DFT results

LAK on r²SCAN geometries predicts that an H atom (neighbours In at 2.11 Å (which has 5 O); nearest O at 1.98 and 2.65 Å) at interstitial H (charge 0; as H on metal; nearest metals In at 2.1 Å, In at 2.7 Å, In at 2.8 Å, Zn at 3.0 Å and In at 3.4 Å) in low-density amorphous structure of InGaZnO₄ at 5.53 grams per cubic centimetre (remark: a learned potential made the glass; this form is never the stable one in HSE06) has a ¹H isotropic hyperfine parameter a of 974 MHz, a smallest-magnitude eigenvalue of the ¹H hyperfine matrix of 969 MHz, an intermediate-magnitude principal value of the ¹H hyperfine tensor of 974 MHz and a ¹H HFCC (largest-magnitude principal component) of 979 MHz.